Calculated properties

Compound; Space group; Case; Method; Remark; Surface energy σ [J m-2]
AlZnAsSe (11-20) surface; R3m, rhombohedral; 8.0-Å-thick slab; LAK; doubtful: it includes the strain energy of another functional's geometry; 0.65
ZnSrSb2 (100) surface; I4/mmm, tetragonal; 10.9-Å-thick slab; r2SCAN+D3(BJ)+SOC; doubtful: it includes the strain energy of another functional's geometry; 0.80